First-principles data

With DFT-r2SCAN, we obtain for Ni3Ge (Fm-3m) a 450 nm reflectance of 43 %, a 550 nm reflectance of 50 %, a 633 nm reflectance of 53 % and a 650 nm reflectance of 55 %.
With DFT-r2SCAN, we obtain for SrRhGa3 (I4mm) a DOS(E_F) of 0.53 per eV per atom.